Simulation summary

| Crystal | System | Functional | Remark | Infrared intensity (per cell, field normal to the surface) [km/mol] |
|---|---|---|---|---|
| alpha-cristobalite SiO<sub>2</sub> (101) surface carrying 4.9 × 10¹⁴ single silanols/cm² | band of the antisymmetric Si-O stretch of O bonded to two Si (one mode per cell) at the reacting site before the step O-SiMe3* + SiH2(NEt2)2 → O-SiH2(NEt2)* + SiMe3(NEt2) (earlier: SiMe3(NMe2) binds at O-H and loses NMe2 as HNMe2), cell covering 1.6 square nanometres | rev-vdW-DF2 | not checked against measurements | 300 |